Simulation summary

## antipolar orthorhombic (Pbca) ZrO2 with Bi on 6.25% of the cation sites and compensating vacancies on 1.56% of the O sites, stress-free, one quasi-random Zr30Bi2O63 cell
r2SCAN+rVV10 results
average effective coordination number of Bi: 6.2
average bond distance of Bi to its bonded neighbors: 2.313 Å
average effective coordination number of Zr: 6.7
average bond distance of Zr to its bonded neighbors: 2.148 Å
average effective coordination number of O: 3.4
average bond distance of O to its bonded neighbors: 2.152 Å